Computed values

At the r2SCAN level, Rb2Cu3HgF12 (C2/m) shows a net magnetic moment μ of 0.08 μB per atom.

According to r2SCAN+rVV10, C<sub>10</sub>H<sub>12</sub>MnO<sub>4</sub>P (No. 2) has a net magnetic moment μ of 0.00 μB per atom.

At the r2SCAN+U level, O<sub>13</sub>Si<sub>4</sub>V<sub>4</sub> (No. 2) shows a net magnetic moment μ of 0.00 μB per atom.

At the r2SCAN+U+rVV10 level, Cl<sub>6</sub>KMgMn (No. 15) shows a net magnetic moment μ of 0.44 μB per atom.

At the r2SCAN level, Ca12AuZn6 (Im-3) shows a net magnetic moment μ of 0.03 μB per atom.

According to r2SCAN, AlFeMnNi (No. 216) has a net magnetic moment μ of 0.92 μB per atom.

According to r2SCAN, Ba2Fe2Si2C (C2/m) has a net magnetic moment μ of 0.00 μB per atom.

At the r2SCAN+U level, SrFe3(PO4)3 (Imma) shows a net magnetic moment μ of 0.00 μB per atom.

According to r2SCAN, CrPd<sub>2</sub>Pt<sub>8</sub> (No. 12) has a net magnetic moment μ of 0.00 μB per atom.

At the r2SCAN level, K<sub>3</sub>Na<sub>2</sub>O<sub>6</sub>Pu (No. 12) shows a net magnetic moment μ of 0.08 μB per atom.

At the r2SCAN level, AuMn<sub>2</sub>Rh (No. 47) shows a net magnetic moment μ of 0.00 μB per atom.

According to r2SCAN, Fe4Rh3Pd (P4/mmm) has a net magnetic moment μ of 2.07 μB per atom.